Calculated properties

[HSE06] 3C-SiC (No. 216), Si-site Zn (Zn_Si), 3C polytype, charge +1, spin 3/2, about Td symmetry, nucleus: C with 4 Si at 1.89 Å, 2.95 Å from the atom with the most spin, mean of 12 alike: carbon-13 contact hyperfine coupling = 3.22 MHz, ¹³C anisotropic hyperfine parameter b (A∥ = a + 2b) = 1.93 MHz, net spin within the atom's Voronoi cell = 0.051 electrons, s-projected spin magnetization within the atom's PAW sphere = 0.002 electrons, PAW-sphere p spin population of the atom = 0.031 electrons
[rev-vdW-DF2//r2SCAN+rVV10] bare m-ZrO2(001) with adsorbed O3, non-dissociative adsorption, θ = 0.93 nm⁻² (remark: the surface is metastable, as it has a lower form; at best metastable, as a reacted form is lower in r2SCAN+rVV10; a bond of the surface opens): adsorption energy (negative if bound) = -1.39 eV
[HSE06 on r2SCAN+rVV10 geometries] a bilayer of PtSSe (Se-Pt-S from the bottom) on ZrS2 in AbC AcB stacking, sites lettered from the bottom, anions in capitals, strained to a common lattice (remark: not checked against measurements): valence band maximum with respect to the top-side vacuum level, at 0.41 of the Γ→K distance = -6.971 eV, contribution of layer 1 from the bottom to the valence band maximum = 2 %, contribution of layer 2 from the bottom to the valence band maximum = 98 %, CBM energy at the M point referenced to the top-surface vacuum level = -5.927 eV, CBM weight on layer 1 from the bottom = 99 %, CBM weight on layer 2 from the bottom = 1 %
[HSE06] α-quartz SiO2 (P3221), Hf on Si's site next to Sn on Si's site, charge +1, spin 1/2, about C1 symmetry, nucleus: O with 1 Si at 1.61 Å and 1 Hf at 1.89 Å, 2.54 Å from the atom with the most spin: ¹⁷O hyperfine coupling (Axx + Ayy + Azz)/3 = -6.83 MHz, electron–nuclear dipolar coupling constant T for ¹⁷O (A∥ = A_iso + 2T) = -7.17 MHz, ¹⁷O NQCC = -2.81 MHz, nuclear quadrupole coupling asymmetry η = 0.38, net spin within the atom's Voronoi cell = 0.038 electrons, s-projected spin magnetization within the atom's PAW sphere = 0.001 electrons
[HSE06] an O vacancy near the interface of Al2O3 on Ge(001), 6.0 Å into the amorphous Al2O3 from interface 2, the lower (001) face of Ge against Al2O3, at a site bonded to 3 Al (remark: one site in one model): net spin magnetic moment in charge state +1 = 1 μ_B, shortest Al-Al distance across the vacancy in charge state +1 = 3.45 angstrom, largest Hirshfeld atomic magnetic moment, on Al, in charge state +1 = 0.43 μ_B
[ωB97X-D3(BJ)] Ti(OH)Br3 + H2O → Ti(OH)2Br2 + HBr (gas-phase protonolysis): ΔS_rxn at 298 K and 1 bar = -11.5 J/(mol K), zero-point vibrational energy contribution to the heat of reaction = -7.5 kJ mol⁻¹
[DD-RSH-CAM] orthorhombic perovskite ZrPbO3 (No. 55), Zr-site Cr (Cr_Zr) (remark: this charge state isn't settled): d_min(Cr–O), q = +2 = 1.59 angstrom, Cr displacement from the ideal lattice site, charge state +2 = 0.62 angstrom, d_min(Cr–O), q = +1 = 1.57 angstrom, Cr displacement from the ideal lattice site, charge state +1 = 0.19 angstrom, d_min(Cr–O), q = 0 = 1.73 angstrom, Cr displacement from the ideal lattice site, charge state 0 = 0.21 angstrom
[RPBE//r2SCAN+rVV10] a-InGaZnO4 at a surface coverage of 6.9 OH/nm², reaction O-H* + GaCl3 → O-GaCl2* + HCl (first ligand exchange), periodic cell with a 1.16 nm² cross section (remark: not checked against measurements; one patch of a glass that a learned potential made): overall reaction energy ΔE (isolated reactants → isolated products) = -0.17 eV, reaction energy from separated reactants to separated products at the most favorable site found = -0.31 eV, ΔE (separated reactants → adsorbed products, before desorption) = -0.03 eV, desorption energy of the gaseous byproduct = -0.14 eV
[optB86b-vdW on r2SCAN geometries] Re (No. 194), vacancy-mediated migration of Ga, substitutional on the Re site, paired with V_Re (remark: not checked against measurements): activation energy for migration in three dimensions = 1.77 eV, highest saddle-point energy for solute jumps, relative to the most stable solute–vacancy pair = 0.97 eV, vacancy–solute binding energy, positive for attraction = 0.29 eV
[transition-state theory with Eckart tunneling on PW6B95-D3(BJ)//ωB97X-D3(BJ)] the gas-phase protolysis RhH(PF3)4 + HCl → RhCl(PF3)4 + H2 (remark: the same calculation in ωB97M-V missed its lab check on rates): log10 k_HPL at 100 °C (k in cm³/molecule/s) = -33.0, log10 k_HPL at 200 °C (k in cm³/molecule/s) = -28.8, log10 k_HPL at 300 °C (k in cm³/molecule/s) = -26.1, log10 k_HPL at 400 °C (k in cm³/molecule/s) = -24.1
[r2SCAN+rVV10//rev-vdW-DF2] adsorbed CH3CH(CH3)OH → adsorbed CH3CH(CH2)OH + adsorbed H on Ru(0001) bearing 3.1 Me-amd ligands per nm², 1.59 nm² cell, Me-amd: N,N'-dimethylacetamidinate (remark: the same calculation in rev-vdW-DF2 missed its lab check on clean surfaces' barriers; the barrier may be too high, as the path starts above the reactants' lowest state; it binds differently on the clean surface; the clean surface's cell may differ in width): ΔEa,app (covered − clean), with gas-phase reference states = 1.22 eV
[HSE06-D3(BJ)//r2SCAN+rVV10] clean germanium (001) surface with a 2×1 reconstruction, reaction Si3H8(g) → Si3H7* + H* (dissociative adsorption) at the two atoms of one dimer (bare Ge and bare Ge), 2.56 nm² slab cell (remark: not checked against measurements): reactant adsorption energy (negative if bound) = -1.07 eV, reaction energy from separated reactants to product = -2.17 eV
[HSE06] sapphire (Al2O3), F–Mg complex (F_O–Mg_Al), charge +1, spin 1/2, about C1 symmetry, nucleus: Al with 6 O at 1.82 to 2.08 Å, 2.08 Å from the atom with the most spin (remark: HSE06, which gave the structure, may spread the hole too far; the isotropic part lacks core polarization): ²⁷Al isotropic hyperfine coupling constant = -9.38 MHz, b(²⁷Al) = (A∥ − A_iso)/2 = 0.89 MHz
[rev-vdW-DF2] N(CH3)2 ligand loss, Mo((CH3)3CN)2(N(CH3)2)2(ads) → Mo((CH3)3CN)2(N(CH3)2)(ads) + N(CH3)2(ads), on Mo(321) with 5.4 Al atoms/nm² preadsorbed, simulation cell of 1.67 nm² in the surface plane (remark: this method missed its lab check on clean surfaces' barriers): forward activation barrier from the adsorbed reactant = 0.11 eV, ETS − E(gas-phase reactant) = -2.86 eV, ΔEa,app (covered − clean), with gas-phase reference states = 1.57 eV
[ωB97M-V/SMD//B3LYP-D4] second transition state in the aqueous oxidation of the Si-H bond of SiH(OH)2-H by peracetic acid, 3 further explicit waters, etchant at 1 mol/L, multistep oxidation; at this point: 2 H transfers: Si(central)–H(leaving) Wiberg index = 0.83, net atomic charge of the silicon centre from intrinsic atomic orbitals = 1.35 e, net atomic charge of the leaving H from IAO population analysis = -0.25 e
[HISS] V_N near the Al2SiO5/GaN(0001) interface, 0.8 Å into the GaN from interface 2, the N face, (000-1), of GaN against Al2SiO5, total charge +1, reaction: among the atoms of the N vacancy + H2, a step that breaks Ga-H and Si-H and forms Ga-H and Si-H (remark: one path at one site in one model; not checked against measurements): reaction energy (negative = exothermic) = 0.00 eV
[r2SCAN ΔSCF on r2SCAN+rVV10 geometries] bare (0001) β-Si3N4, C atom (in C6H14NSi; bonded to 3 H and C; one of 2 alike) of reacted SiH3(NiPr2) (split into C6H14NSi (on N and Si), H (on Si) and 2 × H (on N)), at a coverage of 0.67/nm² (remark: not checked against measurements; the surface is metastable, as it has a lower form; other products may be lower): C 1s binding energy minus that of C bonded to 3 H and C in gaseous SiH3(NiPr2) = -0.28 eV, ΔBE_initial-state(C 1s) vs. C bonded to 3 H and C in SiH3(NiPr2)(g) = 0.67 eV, final-state contribution to the C 1s core-level shift relative to C bonded to 3 H and C in gas-phase SiH3(NiPr2) = -0.95 eV
[HSE06] ordered Mg0.125Zn0.875Se (No. 216), Zn-site Al (Al_Zn), ordered alloy, 24g site, 4 Se neighbours at a mean 2.46 Å (remark: this method missed its lab check): highest thermodynamically stable charge state = 1 e, minimum stable charge state = 0.00 e
[LDA] P42/nmc-phase Hf0.25Zr0.75O2 whose cation sites are 6.25% Y and whose O sites are 1.56% vacant, the vacancies compensating the dopant, 0 GPa, Zr23Hf7Y2O63 quasirandom supercell, single configuration (remark: the same calculation in r2SCAN+rVV10 missed its lab check): relative energy with respect to the ferroelectric Pca2_1 phase = -9.7 meV per formula unit
[BEEF-vdW on rev-vdW-DF2 geometries] bare MgO(100), ordered monolayer of the alcohol C8H18O (R-OH → RO* + H*, R = octyl, H* on a surface anion), 4.55 molecules per nm², 2 per cell (remark: not checked against measurements; protons moved, so the layer isn't quite the equation's product): average reaction energy per adsorbate (uncoated surface and gas as reference, negative = favourable) = -1.04 eV
[r2SCAN] zinc-blende GaP (F-43m), Si on Ga's site next to interstitial H, charge 0, C3v symmetry, local vibrational mode: the 2nd highest of 4, a bend or wag of H across its bond to Si, 2-fold degenerate: harmonic wavenumber ν̃ = 960 cm^-1, harmonic frequency calculated in the 64-atom host supercell with one k-point = 980 cm^-1, harmonic vibrational frequency of the deuterated defect (H → D) = 687 cm^-1
[harmonic transition-state theory on r2SCAN+rVV10//rev-vdW-DF2] decomposition of chemisorbed or physisorbed CH2C(CH)N to surface-bound CHC(CH)N and H on Co/Si-terminated CoSi2(110) (remark: the same calculation in rev-vdW-DF2 missed its lab check on barriers): log10 k_fwd (s⁻¹) at 200 °C = 7.3, log10 k_fwd (s⁻¹) at 300 °C = 8.4, log10 k_fwd (s⁻¹) at 400 °C = 9.1, log10 of the reverse rate constant in s⁻¹ at 300 °C, per site at unit coverages = 9.8
[binary-encounter-Bethe (BEB) theory on G0W0 levels//ωB97X-D3(BJ)] gaseous PMe2(NCO), name: (isocyanato)dimethylphosphine (remark: not checked against measurements): total ionisation cross section σ_ion for 70 eV electrons = 14.3 Å², total ionisation cross section σ_ion for 100 eV electrons = 14.1 Å², total ionisation cross section σ_ion for 200 eV electrons = 11.2 Å², total ionisation cross section σ_ion for 500 eV electrons = 6.64 Å², total ionisation cross section σ_ion for 1000 eV electrons = 4.03 Å²
[harmonic transition-state theory on rev-vdW-DF2] the reaction Mo(cyclo[CCHCHCHCH])(Cp)* → Mo(Cp)* + cyclo[CCHCHCHCH]* on Si-terminated tetragonal MoSi2(112) (remark: this method missed its lab check on barriers; an adsorbate's ring lies on the surface, and has nearly left its metal): log10 k_fwd (s⁻¹) at 200 °C = 8.0, log10 k_fwd (s⁻¹) at 300 °C = 9.1, log10 k_fwd (s⁻¹) at 400 °C = 9.8